DFT results

Formula, Space group, System, Theory, Remark, ¹⁷⁷Hf isotropic hyperfine parameter a_iso [MHz], ¹⁷⁷Hf anisotropic hyperfine parameter b (A∥ = a + 2b) [MHz]
monoclinic HfO2, P21/c, "F on O's site next to Nb on Hf's site, charge 0, spin 1, on the O site with 3 Hf at a mean 2.08 Å, about C1 symmetry, nucleus: Hf with 7 O at 2.04 to 2.26 Å, 3.33 Å from the atom with the most spin", PBEsol on HSE06 geometries, hardly checked against measurements for such a metal; the isotropic part lacks core polarization, 4.71, -0.06